First-principles data

Q: What does MACE-MPA-0 (machine-learned potential) give for Al1 Co2 Cr2 Ga1 (space group Amm2, #38) (1 + 1 superlattice)?
A: The shear modulus (VRH average) is 70.80 GPa, the Hill-averaged Young's modulus is 181.2 GPa, the polycrystalline Poisson's ratio ν (Hill average) is 0.280, the polycrystalline longitudinal elastic wave velocity vl is 5.550 km s⁻¹, the aggregate shear-wave velocity VS is 3.068 km s⁻¹ and the Debye temperature derived from elastic moduli is 448.0 K.

Q: What does MACE-MPA-0 (machine-learned potential) give for Bi1 Lu1 O2 Y1 (space group Cmmm, #65) (1 + 1 superlattice)?
A: The volume is 19.8 Å³ per atom.

Q: What does TPSS give for Ag2 Au1 In1 (space group P3m1, #156)?
A: The E_f is -0.01 eV atom⁻¹.

Task: estimate the PBEsol+DMFT result for Ge1 Mn1 Pd2 (space group Cmcm, #63).
Answer: largest screened d-shell local moment in the paramagnetic phase 3.846 Bohr magnetons and largest instantaneous d-shell magnetic moment 3.938 Bohr magnetons

Task: estimate the PET-OMat-S (machine-learned potential) result for Mn2 Re1 Ta4 W1 (space group Pmm2, #25).
Answer: E_f -0.25 eV atom⁻¹

Q: What does r2SCAN give for As2 Ba1 Ca1 Cd2 Mg1 Sb2 Sr1 (space group Cm, #8) (1 + 1 superlattice)?
A: The hole effective mass (harmonic mean over directions) is 0.210 m_0.

Q: What does PBEsol give for RhIn2 (space group P4/mmm)?
A: The E_f is -0.32 eV atom⁻¹.

Task: estimate the SOGGA result for Si4 Ta1 Ti1 (space group P2/c, #13) (2 + 2 superlattice).
Answer: volume 13.9 Å³ per atom

Q: What does HSE06 give for hexagonal niobium diboride?
A: The volume is 9.1 Å³ per atom.

Task: estimate the WC result for Ru1 Ta3 (space group Cmcm, #63).
Answer: mean density of states in a window of roughly ±0.4 eV centred on EF 0.583 states/eV per atom

Task: estimate the PBEsol+D3(BJ) result for chalcopyrite MgSiAs2 (space group I-42d) (remark: doubtful: it includes the strain energy of another functional's geometry).
Answer: E_f -0.24 eV atom⁻¹

Q: What does PBEsol give for Co4 Ni1 Pd1 Zr4 (space group Pmmm, #47) (1 + 1 superlattice)?
A: The mean density of states in a window of roughly ±0.4 eV centred on EF is 1.062 states/eV per atom.